| Crystal | Case | Theory | Remark | Result |
|---|---|---|---|---|
| zero-bias (short-circuit) capacitor with W(110) contacts on both sides of a P21/c Hf0.5Zr0.5O2(001) layer | 8 cation planes thick, ordered alloy, clamped to the polar phase's lattice, twofold axis a along the polar phase's long axis, bcc W strained to fit the film, abrupt single-domain model, at the wider of its two interfaces | r2SCAN+rVV10 | not checked against measurements; the film reconstructed here | d(outermost film cations–first electrode plane) 2.75 Å; corrugation of the electrode plane nearest the film 0.31 Å; Bader charge summed over the near half of the electrode, per interface area 1.48 e/nm²; average atoms-in-molecules (AIM) charge q(O) of the film's outermost oxygen -1.27 e; furthest extent of the film's oxygen beyond its last cation layer towards the electrode 1.22 Å |
| short-circuited Mo(110)/Hf0.5Zr0.5O2(001)/Mo(110) capacitor with a polar Pca2_1 film | 8 cation planes thick, ordered alloy, bcc Mo strained to fit the film, abrupt single-domain model, polarization counted from cubic fluorite, with La in place of all the outermost cations and 1/2 O removed for each outermost cation at its top interface, polarized toward the top interface, at the interface that the polarization points away from | r2SCAN+rVV10 | not checked against measurements | d(outermost film cations–first electrode plane) 2.78 Å; corrugation of the electrode plane nearest the film 0.29 Å; Bader charge summed over the near half of the electrode, per interface area 3.10 e/nm²; average atoms-in-molecules (AIM) charge q(O) of the film's outermost oxygen -1.25 e; furthest extent of the film's oxygen beyond its last cation layer towards the electrode 1.47 Å |
| tetragonal P4mm PbTiO3(001) ferroelectric capacitor with Pt(001) electrodes under short-circuit boundary conditions | 17 cation planes thick, ending in TiO2, at -3% biaxial strain, fcc Pt strained to fit the film, abrupt single-domain model, at the interface that the polarization points away from | r2SCAN+rVV10 | not checked against measurements | d(outermost film cations–first electrode plane) 2.50 Å; corrugation of the electrode plane nearest the film 0.00 Å; Bader charge summed over the near half of the electrode, per interface area 2.43 e/nm²; average atoms-in-molecules (AIM) charge q(O) of the film's outermost oxygen -1.07 e; furthest extent of the film's oxygen beyond its last cation layer towards the electrode 0.45 Å |
| (0001)-oriented wurtzite Al0.67Sc0.33N between shorted (111)-oriented platinum electrodes | 8 cation planes thick, ordered alloy with zigzag chains of the rarer cation, fcc Pt strained to fit the film, abrupt single-domain model, with Si in place of all the outermost cations at its top interface, polarized toward the top interface, at the interface that the polarization points away from | r2SCAN+rVV10 | not checked against measurements; an electrode reconstructed | d(outermost film cations–first electrode plane) 2.58 Å; corrugation of the electrode plane nearest the film 0.41 Å; Bader charge summed over the near half of the electrode, per interface area 0.67 e/nm²; average atoms-in-molecules (AIM) charge q(N) of the film's outermost nitrogen -1.82 e; furthest extent of the film's nitrogen beyond its last cation layer towards the electrode 0.51 Å |
| a shorted capacitor of polar (Pca21) Hf0.5Zr0.5O2 (111) between Ru(0001) electrodes | 6 cation planes thick, ordered alloy, hcp Ru strained to fit the film, abrupt single-domain model, polarization counted from cubic fluorite, with Al in place of all the outermost cations and 1/2 O removed for each outermost cation at its top interface, polarized away from the top interface, at the interface that the polarization points away from | r2SCAN+rVV10 | not checked against measurements; the film reconstructed here | d(outermost film cations–first electrode plane) 2.71 Å; corrugation of the electrode plane nearest the film 0.16 Å; Bader charge summed over the near half of the electrode, per interface area 0.74 e/nm²; average atoms-in-molecules (AIM) charge q(O) of the film's outermost oxygen -1.47 e; furthest extent of the film's oxygen beyond its last cation layer towards the electrode 0.81 Å |